| formula | functional | remark | E_ad at the equilibrium physisorption distance (negative means bound) [eV] |
|---|---|---|---|
| one HF molecule on free-standing graphene with a trivacancy | r2SCAN+rVV10 | r2SCAN+rVV10 missed its lab check on the few such cases measured; the molecule can also react with the sheet | -0.241 |